Simulation summary

Q: What does DFT (PBEsol) give for tetragonal CaY2GaO (space group P4/mmm, tetragonal)?
A: The atomic volume is 20.2 Å3/atom.